crystal; symmetry; system; theory; result
SrNi2As2; I4/mmm; (102) surface, no spin; r2SCAN+rVV10; WF 4.1 eV
Pr3GaO6; Cmc21; -; DFT-r2SCAN; "mass per unit volume 6.36 g cm⁻³; energy relative to competing phases -18 meV/atom"
Zn2GeSiP4; I-4; start: r²SCAN; G₀W₀@r2SCAN; "minimum direct band gap Eg (G0W0 on r2SCAN) 2.17 eV; G₀W₀/r²SCAN gap difference Eg(direct) − Eg(fundamental) 0.12 eV"
Sn2(BF4)F3; P2_1/c; -; r2SCAN+rVV10; "shear modulus G 10 GPa; Young modulus 25 GPa"
(103) La2Ir4ZnGe3 surface; P-4m2; -; DFT-r2SCAN; E_surf 1.4 J m⁻²
Ca2RuO4; Pbca; neutral oxygen vacancy defect, in the oxygen-rich limit; DFT-r2SCAN; E_form 4.0 eV
(100) Ti2VO4 surface; Fdd2; -; r2SCAN+U; E_surf 1.6 J m⁻²
Ni7Zn2Ga3; Fmmm; -; DFT-r2SCAN; "shear modulus G 73 GPa; Young modulus 193 GPa"